Computed values

Task: estimate the transition-state theory on RPBE with r2SCAN+rVV10's prefactor result for a single Os atom adsorbed on Cu(100) (remark: the same calculation in r2SCAN+rVV10 missed its lab check on barriers; the prefactor is assumed, and may be tenfold off).
Answer: atomic exchange rate per path, adatom with surface atom, at 25 °C 15000 s⁻¹, atomic exchange rate per path, adatom with surface atom, at 100 °C 700000 s⁻¹, atomic exchange rate per path, adatom with surface atom, at 250 °C 5.7e+07 s⁻¹ and atomic exchange rate per path, adatom with surface atom, at 400 °C 6.6e+08 s⁻¹

Q: What does transition-state theory on PBEsol with r2SCAN+rVV10's prefactor give for a single In atom adsorbed on Mo(211) (remark: the same calculation in r2SCAN+rVV10 missed its lab check on barriers; the prefactor is assumed, and may be tenfold off)?
A: The atomic exchange rate per path, adatom with surface atom, at 25 °C is 2.4e-16 s⁻¹, the atomic exchange rate per path, adatom with surface atom, at 100 °C is 9.6e-11 s⁻¹, the atomic exchange rate per path, adatom with surface atom, at 250 °C is 0.00023 s⁻¹ and the atomic exchange rate per path, adatom with surface atom, at 400 °C is 0.80 s⁻¹.

Task: estimate the transition-state theory on PBEsol with r2SCAN+rVV10's prefactor result for a single Au atom adsorbed on Pt(100) (remark: the same calculation in r2SCAN+rVV10 missed its lab check on barriers; the prefactor is assumed, and may be tenfold off).
Answer: atomic exchange rate per path, adatom with surface atom, at 25 °C 0.72 s⁻¹, atomic exchange rate per path, adatom with surface atom, at 100 °C 230 s⁻¹, atomic exchange rate per path, adatom with surface atom, at 250 °C 160000 s⁻¹ and atomic exchange rate per path, adatom with surface atom, at 400 °C 6.1e+06 s⁻¹

Task: estimate the transition-state theory on RPBE with r2SCAN+rVV10's prefactor result for a single Ir atom adsorbed on Ag(100) (remark: the same calculation in r2SCAN+rVV10 missed its lab check on barriers; functionals disagree on its spin; the prefactor is assumed, and may be tenfold off).
Answer: atomic exchange rate per path, adatom with surface atom, at 25 °C 4e+07 s⁻¹, atomic exchange rate per path, adatom with surface atom, at 100 °C 3.9e+08 s⁻¹, atomic exchange rate per path, adatom with surface atom, at 250 °C 5.2e+09 s⁻¹ and atomic exchange rate per path, adatom with surface atom, at 400 °C 2.2e+10 s⁻¹

Task: estimate the transition-state theory on r2SCAN+rVV10 result for a single W adatom on Al(111) with Mn in a quarter of its top layer (remark: not checked against measurements; the adatom is metastable, as it's lower once it enters or rearranges the surface; the adatom is partly embedded, or the surface buckles under it; the added element's arrangement is assumed; the prefactor is assumed, and may be tenfold off).
Answer: atomic exchange rate per path, adatom with surface atom, at 25 °C 9.9e+06 s⁻¹, atomic exchange rate per path, adatom with surface atom, at 100 °C 1.8e+08 s⁻¹, atomic exchange rate per path, adatom with surface atom, at 250 °C 5.4e+09 s⁻¹ and atomic exchange rate per path, adatom with surface atom, at 400 °C 3.8e+10 s⁻¹

Q: What does transition-state theory on r2SCAN+rVV10 with RPBE's prefactor give for a single ruthenium adatom on Co(0001) whose surface layer is a quarter Ti (remark: not checked against measurements; the added element's arrangement is assumed; the prefactor is assumed, and may be tenfold off)?
A: The atomic exchange rate per path, adatom with surface atom, at 25 °C is 1.1e-06 s⁻¹, the atomic exchange rate per path, adatom with surface atom, at 100 °C is 0.0054 s⁻¹, the atomic exchange rate per path, adatom with surface atom, at 250 °C is 88 s⁻¹ and the atomic exchange rate per path, adatom with surface atom, at 400 °C is 19000 s⁻¹.

Task: estimate the transition-state theory on PBEsol with r2SCAN+rVV10's prefactor result for a single Co adatom on a single pseudomorphic layer of Cu on Ru(0001) (remark: not checked against measurements; the adatom is metastable, as it's lower once it enters or rearranges the surface; functionals disagree on its spin; the added element's arrangement is assumed; the prefactor is assumed, and may be tenfold off; only a scale, as the barrier is under 3 kT).
Answer: atomic exchange rate per path, adatom with surface atom, at 250 °C 2.3e+11 s⁻¹ and atomic exchange rate per path, adatom with surface atom, at 400 °C 3.9e+11 s⁻¹

Q: What does transition-state theory on r2SCAN+rVV10 with RPBE's prefactor give for a single Zn atom adsorbed on Fe(100) (remark: this method missed its lab check on barriers; the prefactor is assumed, and may be tenfold off)?
A: The atomic exchange rate per path, adatom with surface atom, at 25 °C is 0.010 s⁻¹, the atomic exchange rate per path, adatom with surface atom, at 100 °C is 9.9 s⁻¹, the atomic exchange rate per path, adatom with surface atom, at 250 °C is 26000 s⁻¹ and the atomic exchange rate per path, adatom with surface atom, at 400 °C is 2e+06 s⁻¹.

Task: estimate the transition-state theory on RPBE with r2SCAN+rVV10's prefactor result for a single cobalt adatom on Ta(110) whose surface layer is a quarter Pt (remark: not checked against measurements; the added element's arrangement is assumed; the prefactor is assumed, and may be tenfold off).
Answer: atomic exchange rate per path, adatom with surface atom, at 25 °C 50 s⁻¹, atomic exchange rate per path, adatom with surface atom, at 100 °C 8300 s⁻¹, atomic exchange rate per path, adatom with surface atom, at 250 °C 2.8e+06 s⁻¹ and atomic exchange rate per path, adatom with surface atom, at 400 °C 7.1e+07 s⁻¹

Q: What does transition-state theory on RPBE with PBEsol's prefactor give for a single Co atom adsorbed on Ti(0001) (remark: the same calculation in r2SCAN+rVV10 missed its lab check on barriers; the adatom is metastable, as it's lower once it enters or rearranges the surface; functionals disagree on its spin; the prefactor is assumed, and may be tenfold off)?
A: The atomic exchange rate per path, adatom with surface atom, at 25 °C is 8.8e-11 s⁻¹, the atomic exchange rate per path, adatom with surface atom, at 100 °C is 3e-06 s⁻¹, the atomic exchange rate per path, adatom with surface atom, at 250 °C is 0.43 s⁻¹ and the atomic exchange rate per path, adatom with surface atom, at 400 °C is 310 s⁻¹.

Q: What does transition-state theory on r2SCAN+rVV10 give for a single Ga atom adsorbed on W(100) (remark: this method missed its lab check on barriers; the slab's magnetism may be an artefact; the prefactor is assumed, and may be tenfold off)?
A: The atomic exchange rate per path, adatom with surface atom, at 25 °C is 6.5e-23 s⁻¹, the atomic exchange rate per path, adatom with surface atom, at 100 °C is 6.7e-16 s⁻¹, the atomic exchange rate per path, adatom with surface atom, at 250 °C is 6.7e-08 s⁻¹ and the atomic exchange rate per path, adatom with surface atom, at 400 °C is 0.0018 s⁻¹.